Formula & Space group & System & Functional & Remark & Result \\
\hline
Zr₆Al₂GaC₃ & C2/m & - & AM05 & - & computed band gap 0.00 eV \\
ordered Sr₀.₂Ca₀.₈O & C2/m & -1.6% biaxial strain in the (001) plane & HSE06 & - & computed band gap 5.12 eV \\
Ta₃Rh₅ & Cmmm & - & BEEF-vdW & - & computed band gap 0.00 eV \\
AgCu₄ & I4/m & - & r²SCAN+SOC & - & density of states within about 0.2 eV of the Fermi level 0.282 states/eV per atom \\
CaMg₃Te₄ & Pm-3m & - & TM & - & volume 27.3 Å³ per atom \\
V2Ni & Fmmm & +2% biaxial strain in the (010) plane & r2SCAN & - & volume 12.3 Å³ per atom \\
LaYCuZn & P4mm & - & N12 & - & elastic constant C13 46.80 GPa; elastic constant C33 85.75 GPa; elastic constant C44 32.32 GPa; Poisson's ratio (Hill average) 0.296; longitudinal speed of sound in a polycrystal 3.856 km/s; transverse speed of sound in a polycrystal 2.074 km/s \\
Cs4TeSeS4 & Cm & - & PBEsol & - & bulk modulus 15 GPa \\
Sn₂Se & P6₃/mmc & - & LAK & - & volume 29.1 Å³ per atom \\
Ag2H6N2IBr & Pm & - & r2SCAN & - & volume 15.3 Å³ per atom \\
Ba4SbI2Cl3 & Cm & - & PET-OMat-S (machine-learned potential) & - & elastic Debye temperature 117.2 K \\
WNi₆Sn & P4/mmm & - & PET-OMat-S (machine-learned potential) & - & lowest optical phonon at the zone centre (negative if imaginary) 105.3 cm⁻¹ \\
Cu₂ZnSnS₂Te₂ & Fmm2 & at 4 GPa & r2SCAN & without LO-TO splitting & top optical phonon 315 cm⁻¹ \\
Ag₄TiTe₃S & Cm & - & LDA & doubtful: it includes the strain energy of another functional's geometry & energy of formation -0.24 eV per atom \\
AlBiSe & P2₁/m & +2.4% uniaxial strain along [010] & LDA & - & computed smallest direct gap 0.783 eV \\
NiCu5Sn2 & Amm2 & - & MACE-MPA-0 (machine-learned potential) & without LO-TO splitting & top optical phonon 200 cm⁻¹ \\
Y₃ZrTi₂N₆ & C2/m & - & r2SCAN & - & density 6.079 g/cm³; mean distance to the nearest neighbour 2.247 Å; lattice constant a 5.619 Å; lattice constant b 9.727 Å; lattice constant c 5.692 Å; β of the conventional cell 109.2 ° \\
Cs₃KRb₂Au₃I₃ & Cm & - & PBEsol & doubtful & hole mass (harmonic mean over directions) 2.142 m_e \\
Na₃SH & Pm-3m & - & PBEsol & - & density 2.020 g/cm³; mean distance to the nearest neighbour 2.370 Å; lattice constant a 4.378 Å; mean distance from the Na site to its 2 nearest neighbours 2.189 Å \\
CdAlPS & R3m & - & PBEsol & - & hole mass (harmonic mean over directions) 0.333 m_e; shear modulus (Hill average) 30.85 GPa; Young's modulus (Hill average) 81.25 GPa; elastic constant C11 118.9 GPa; elastic constant C12 49.48 GPa \\
Sc6NiPd2Zn3 & Cmmm & - & PET-OMat-S (machine-learned potential) & - & energy of formation -0.58 eV per atom \\
HfZrS₃Te & Cm & -1.5% biaxial strain in the (100) plane & vdW-DF-C09 & - & density of states within about 0.2 eV of the Fermi level 0.133 states/eV per atom \\
ordered AlP₀.₅Sb₀.₅ & P3m1 & +3% uniaxial strain along [11-20], other dimensions held & r2SCAN & - & energy relative to the unstrained cell 8.203 meV/atom; uniaxial stress, positive in tension 3.460 GPa \\
Ba3SrO4 & Pm-3m & - & HSE06+BSE & - & refractive index at 589 nm with excitons 2.073 \\
TaNi₂Si₂ & I4/mmm & - & vdW-DF2 & - & energy of formation -0.23 eV per atom \\
Ta₂V₂WCr & P4mm & - & MS1 & - & density of states within about 0.4 eV of the Fermi level 1.077 states/eV per atom; energy of mixing from Ta4WCr and V4WCr in the P4/mmm structure 12.10 meV/atom \\
Pt₈Cu & I4/mmm & - & GFN1-xTB (tight binding) & - & lowest optical phonon at the zone centre (negative if imaginary) 68.17 cm⁻¹ \\
ordered WSi₀.₅Ge₀.₅ & Cmmm & - & OFR2 & - & volume 14.8 Å³ per atom \\
Y₃Au₂CuAl₃ & P-62m & - & r2SCAN & - & density 7.340 g/cm³; mean distance to the nearest neighbour 2.779 Å; lattice constant a 7.345 Å; lattice constant c 3.898 Å; mean distance from the Au site to its 9 nearest neighbours 2.939 Å \\
MgZn4Se4Te & Imm2 & - & PET-MAD-S 1.6 (machine-learned potential) & - & volume 24.6 Å³ per atom \\
Y₄Ga₂Al & R-3m & - & PBEsol & doubtful & resistivity at 300 K 178.8 μΩ cm \\
AlAu & P-3m1 & 4 + 4 superlattice & WC & - & volume 16.7 Å³ per atom \\